{"compound": "InZn4Ba2Ge3", "space_group": "P-4m2", "system": "neutral N interstitial (N_i), simulation box of 30 atoms", "method": "DFT-r2SCAN", "largest displacement magnitude among host-lattice atoms [Å]": 0.499}
{"compound": "In2Ti2N", "space_group": "R-3m", "system": "neutral O interstitial (O_i), simulation box of 35 atoms", "method": "DFT-r2SCAN", "largest displacement magnitude among host-lattice atoms [Å]": 0.714}
{"compound": "Pd2Ca3", "space_group": "R-3", "system": "neutral B interstitial (B_i), simulation box of 30 atoms", "method": "DFT-r2SCAN", "largest displacement magnitude among host-lattice atoms [Å]": 0.910}
{"compound": "Sc3Se", "space_group": "P1", "system": "neutral C interstitial (C_i), simulation box of 32 atoms", "method": "DFT-r2SCAN", "largest displacement magnitude among host-lattice atoms [Å]": 0.362}
{"compound": "CsH4AlO2F4", "space_group": "C2/c", "system": "neutral Al self-interstitial (Al_i), simulation box of 24 atoms", "method": "DFT-HSE06", "largest displacement magnitude among host-lattice atoms [Å]": 2.065}
{"compound": "RbHS", "space_group": "P21/m", "system": "neutral H interstitial, 36-atom cell", "method": "DFT-PBEsol", "largest displacement magnitude among host-lattice atoms [Å]": 1.162}
{"compound": "ordered TaPtSe2.5Te1.5", "space_group": "P3m1", "system": "neutral Li interstitial (Li_i), simulation box of 36 atoms", "method": "r2SCAN+D3(BJ)", "largest displacement magnitude among host-lattice atoms [Å]": 0.119}
{"compound": "Al4CuNi3", "space_group": "Im-3m", "system": "neutral O interstitial (O_i), simulation box of 32 atoms", "method": "DFT-r2SCAN", "largest displacement magnitude among host-lattice atoms [Å]": 0.258}
{"compound": "RbAgPtF6", "space_group": "P312", "system": "neutral Li interstitial, 27-atom cell", "method": "DFT-PBEsol", "largest displacement magnitude among host-lattice atoms [Å]": 2.681}
{"compound": "ordered AlTeCl0.5Br0.5", "space_group": "Cm", "system": "neutral Br self-interstitial (Br_i), simulation box of 36 atoms", "method": "r2SCAN+D3(BJ)", "largest displacement magnitude among host-lattice atoms [Å]": 2.318}
{"compound": "Ni7B3", "space_group": "P63mc", "system": "neutral Ni vacancy defect (v_Ni) (site 3 of 3), simulation box of 40 atoms", "method": "DFT-r2SCAN", "largest displacement magnitude among host-lattice atoms [Å]": 0.186}
{"compound": "LiHSe", "space_group": "Cc", "system": "neutral Se interstitial, 72-atom cell", "method": "DFT-HSE06", "largest displacement magnitude among host-lattice atoms [Å]": 1.555}
{"compound": "ordered BeHg0.5Zn0.5S2", "space_group": "Cm", "system": "neutral Li interstitial (Li_i), simulation box of 32 atoms", "method": "DFT-r2SCAN", "largest displacement magnitude among host-lattice atoms [Å]": 0.903}
{"compound": "ordered ZnS0.125Se0.875", "space_group": "R3m", "system": "neutral Zn self-interstitial (Zn_i), simulation box of 48 atoms", "method": "DFT-r2SCAN", "remark": "doubtful: the result may have an error that comes from the set-up or the analysis", "largest displacement magnitude among host-lattice atoms [Å]": 2.450}
{"compound": "ordered ZrTa0.5Nb0.5N2", "space_group": "P3m1", "system": "neutral B interstitial (B_i), simulation box of 32 atoms", "method": "DFT-r2SCAN", "largest displacement magnitude among host-lattice atoms [Å]": 1.504}
{"compound": "SnZr5Sb2", "space_group": "C2/c", "system": "neutral H interstitial (H_i), simulation box of 32 atoms", "method": "DFT-r2SCAN", "largest displacement magnitude among host-lattice atoms [Å]": 0.230}
{"compound": "In3CoY8", "space_group": "P63mc", "system": "neutral Y vacancy defect (v_Y) (site 2 of 4), simulation box of 24 atoms", "method": "DFT-r2SCAN", "largest displacement magnitude among host-lattice atoms [Å]": 0.197}
{"compound": "VCrP2O8F2", "space_group": "P-1", "system": "neutral O vacancy defect (Va_O) (site 1 of 4), simulation box of 28 atoms", "method": "DFT-PBEsol", "largest displacement magnitude among host-lattice atoms [Å]": 1.047}
{"compound": "Au12Pd3V", "space_group": "P4/mmm", "system": "neutral vanadium self-interstitial, simulation box of 32 atoms", "method": "DFT-r2SCAN", "remark": "doubtful: the pseudopotential, basis or grid may have caused an error", "largest displacement magnitude among host-lattice atoms [Å]": 0.669}
{"compound": "NiMnBi2O6", "space_group": "P21/c", "system": "neutral F interstitial (F_i), simulation box of 40 atoms", "method": "DFT-r2SCAN", "largest displacement magnitude among host-lattice atoms [Å]": 0.733}
{"compound": "NbAuS3", "space_group": "Cmcm", "system": "neutral S self-interstitial (S_i), simulation box of 30 atoms", "method": "DFT-r2SCAN", "largest displacement magnitude among host-lattice atoms [Å]": 0.451}
{"compound": "GaLaSe2", "space_group": "Pmn21", "system": "neutral H interstitial (H_i), simulation box of 32 atoms", "method": "DFT-r2SCAN", "largest displacement magnitude among host-lattice atoms [Å]": 0.932}
{"compound": "Na2ZrF6", "space_group": "P-31m", "system": "neutral Zr interstitial, 27-atom cell", "method": "DFT-r2SCAN", "largest displacement magnitude among host-lattice atoms [Å]": 0.850}
{"compound": "Hf2N", "space_group": "Pnnm", "system": "neutral H interstitial (H_i), simulation box of 24 atoms", "method": "DFT-r2SCAN", "largest displacement magnitude among host-lattice atoms [Å]": 0.042}
{"compound": "SrSi2-type BaSi2", "system": "neutral N interstitial (N_i), simulation box of 24 atoms", "method": "DFT-r2SCAN", "largest displacement magnitude among host-lattice atoms [Å]": 0.274}
{"compound": "NbWCN", "space_group": "Cm", "system": "neutral O interstitial, 24-atom cell", "method": "DFT-r2SCAN", "largest displacement magnitude among host-lattice atoms [Å]": 0.623}
{"compound": "NiCoV2Si2", "space_group": "P-4m2", "system": "neutral Co-on-vanadium antisite defect (Co_V), simulation box of 24 atoms", "method": "DFT-PBEsol", "largest displacement magnitude among host-lattice atoms [Å]": 0.082}
{"compound": "GaIn2As3", "space_group": "P21", "system": "neutral As self-interstitial (As_i), simulation box of 24 atoms", "method": "DFT-r2SCAN", "largest displacement magnitude among host-lattice atoms [Å]": 1.357}
{"compound": "BeSrSbH", "space_group": "P3m1", "system": "neutral Be self-interstitial (Be_i), simulation box of 72 atoms", "method": "DFT-r2SCAN", "largest displacement magnitude among host-lattice atoms [Å]": 0.567}
{"compound": "SiO2", "space_group": "Cmc21", "system": "neutral Ar interstitial (Ar_i), simulation box of 24 atoms", "method": "DFT-HSE06", "largest displacement magnitude among host-lattice atoms [Å]": 0.175}
{"compound": "ordered In0.4Al0.6N", "space_group": "C2", "system": "neutral N vacancy defect (v_N) (next to 2 Al), simulation box of 30 atoms", "method": "DFT-r2SCAN", "largest displacement magnitude among host-lattice atoms [Å]": 0.192}
{"compound": "Nb10Ge7", "space_group": "P-31m", "system": "neutral Nb vacancy defect (v_Nb) (site 3 of 3), simulation box of 34 atoms", "method": "DFT-r2SCAN", "largest displacement magnitude among host-lattice atoms [Å]": 0.359}